Simulation summary

short-circuited Ir(111)/Hf₀.₅Zr₀.₅O₂(111)/Ir(111) capacitor with the film in the ferroelectric Pca2_1 phase, 6 cation planes thick, ordered alloy, fcc Ir strained to fit the film, abrupt single-domain model, polarization counted from cubic fluorite, with 1/2 H added for each outermost cation at its top interface, polarized toward the top interface by LDA on r2SCAN+rVV10 geometries (remark: not checked against measurements) → out-of-plane electric field in the film (negative when opposite to the polarization) -0.6 MV/cm